Computed values

cubic LuS(100) with a hexagonal MnAs(10-10) overlayer | r²SCAN+rVV10 | work of separation 1.76 J/m² | smallest cross-interface atomic separation 2.77 Å | contact potential 2.45 eV
NiSi2 in contact with CdZnTe2(001) | r²SCAN with HSE06 band edges (remark: this method failed a lab check: a barrier's change between two contacts on one III–V crystal; this method failed a lab check: a barrier's change between two nitrides or other such compounds on Si or Ge) | Schottky barrier Φn 0.68 eV | Schottky barrier Φp 0.79 eV
cubic AlP(100)/defect chalcopyrite ZnAl2Te4(100) stack | r²SCAN+rVV10 with HSE06 band edges | barrier height for holes going from the film to the substrate -0.73 eV | barrier height for electrons going from the substrate to the film -0.66 eV
P63/mmc Nd(0001) on R-3m Sr3P2O8(0001) | r²SCAN+rVV10 (remark: this method failed a lab check: work of separation) | work of separation 0.61 J/m²